{"compound": "β-Hg", "space_group": "I4/mmm", "measured": "Hg (solid, R-3m): Poisson's ratio 0.364 (83 K), longitudinal speed of sound 1.7 km/s (solid, probably near melting point)", "method": "r2SCAN meta-GGA", "remark": "doubtful: it relaxed to a cell whose proportions differ from the given one's by over 8%", "elastic constant C13 [GPa]": 16.24, "elastic constant C33 [GPa]": 20.15, "elastic constant C44 [GPa]": 4.63, "Poisson's ratio (Hill average)": 0.413, "longitudinal speed of sound in a polycrystal [km/s]": 1.339, "transverse speed of sound in a polycrystal [km/s]": 0.517}
{"compound": "Ba2LaCu3O7", "space_group": "Pmmm", "system": "biaxially strained by +1.6% in the (001) plane", "method": "GGA-PBE", "remark": "doubtful", "density of states within about 0.4 eV of the Fermi level [states/eV per atom]": 0.357}
{"compound": "MnNiAl", "space_group": "P63/mmc", "method": "GGA-PBE", "lattice constant a [Å]": 4.135, "lattice constant c [Å]": 5.134, "density [g/cm³]": 6.144, "mean distance to the nearest neighbour [Å]": 2.447, "shortest distance from Ni to its first shell of neighbours [Å]": 2.387, "longest distance from Ni to its first shell of neighbours [Å]": 2.710}
{"compound": "AgInSSe", "space_group": "Cc", "method": "PET-OMat-S (machine-learned potential)", "energy of formation [eV/atom]": -0.44}
{"compound": "KNa5NiO4", "space_group": "Cc", "method": "r2SCAN meta-GGA", "largest spin moment on one atom [μB]": 1.540}
{"compound": "Sc3Al2BN6", "space_group": "P3m1", "method": "PET-OMAD-S (machine-learned potential)", "energy of formation [eV/atom]": -1.29}
{"compound": "InWO3", "space_group": "Pm-3m", "system": "uniaxially strained by -0.75% along [001]", "method": "GGA-PBE", "remark": "doubtful", "density of states within about 0.2 eV of the Fermi level [states/eV per atom]": 0.239}
{"compound": "cubic GeSe", "system": "biaxially strained by +3% in the (001) plane", "method": "AM05", "energy relative to the unstrained cell [meV/atom]": 20.24, "mean in-plane stress, positive in tension [GPa]": 4.659}